Within HSE06, Ir2Te2BrCl (space group Pmm2, #25) is found to have a computed band gap Eg of 0.2 eV.
scheelite-type ZrGeO4 was studied in r2SCAN, where its mn* parallel to the (001) plane equals 0.91 mₑ and its me*[001] equals 3.7 mₑ.